Computed values

[r²SCAN+rVV10 on r²SCAN geometries] tetragonal molybdenum disilicide (MoSi2) (I4/mmm), (001) cleavage through a layer of substitutional F on Si sites, C11b structure, F sheet of 2.44 nm⁻² or 1 per 4 primitive surface cells, uncharged cell, fracture plane between atomic layers spaced 1.33 Å, Si outermost on each face (remark: not checked against measurements): change in relaxed ideal work of fracture per F atom (energy at the new surface minus that in the bulk, negative if embrittling) = -3.25 eV, relative change in relaxed work of separation with respect to the pure crystal = -23.2 %, energy per unit cross-sectional area to cleave into two relaxed surfaces = 4.21 J/m²